Compound & Space group & Method & Superconducting temperature by isotropic Eliashberg theory [K] & observed \\
\hline
Ba$_5$Ga$_5$Bi & P-6m2 & isotropic Eliashberg theory in PBEsol & 0.0 & - \\
Ti2TaN & R-3m & isotropic Eliashberg theory in PBEsol & 1.0 & - \\
Zr$_2$TiN$_3$ & P-3m1 & isotropic Eliashberg theory in PBEsol & 8.1 & - \\
RbAgPb3 & I4mm & isotropic Eliashberg theory in PBEsol & 1.0 & - \\
YPtP & P-6m2 & isotropic Eliashberg theory in PBEsol & 0.6 & - \\
LiScSiAs & P4/nmm & isotropic Eliashberg theory in PBEsol & 5.6 & - \\
PdGaSi & F-43m & isotropic Eliashberg theory in PBEsol & 2.4 & - \\
SrPt$_2$ & Fd-3m & isotropic Eliashberg theory in PBEsol & 0.9 & superconducting temperature 0.7 K (C15) \\
LaRhH3 & Pm-3m & isotropic Eliashberg theory in PBEsol & 2.0 & - \\
LiPdH & P4/mmm & isotropic Eliashberg theory in PBEsol & 0.0 & - \\
Li2AgIn & F-43m & isotropic Eliashberg theory in PBEsol & 0.1 & - \\
ThBi$_2$ & P4/nmm & isotropic Eliashberg theory in PBEsol & 0.0 & - \\
LiIrAl$_2$ & Fm-3m & isotropic Eliashberg theory in PBEsol & 0.6 & - \\
BaZr$_2$P$_3$ & P-3m1 & isotropic Eliashberg theory in PBEsol & 0.2 & - \\
PtCuAl$_4$ & P4/mmm & isotropic Eliashberg theory in PBEsol & 0.0 & - \\
LaCuSn$_3$ & I4mm & isotropic Eliashberg theory in PBEsol & 2.5 & - \\